We ran DFT (r2SCAN) on monoclinic KC2N2I (space group C2/m) ([010] axis strained uniaxially by +2%) and found that its longest K–neighbour distance in the first coordination sphere is 2.924 Å.